Calculated properties

## Ga2PSb (P3m1), ordered, space group P3m1, 50% unlike pairs
HSE results
remark: doubtful: it includes the strain energy of another functional's geometry
ΔE relative to the P3m1 ordered structure (25% unlike pairs): 3.362 meV/atom

## Ti2Si2MoC5 (P3m1), ordered, space group P3m1, 0% unlike pairs
BLYP results
remark: doubtful: it includes the strain energy of another functional's geometry
ΔE relative to the P3m1 ordered structure (25% unlike pairs): 25.22 meV/atom

## In2NP (P3m1), ordered, space group P3m1, 50% unlike pairs
GGA-PBEsol results
ΔE relative to the P3m1 ordered structure (25% unlike pairs): 16.68 meV/atom

## GaAlN2 (P3m1), ordered, space group P3m1, 50% unlike pairs
GGA-PBEsol results
ΔE relative to the P3m1 ordered structure (25% unlike pairs): 1.528 meV/atom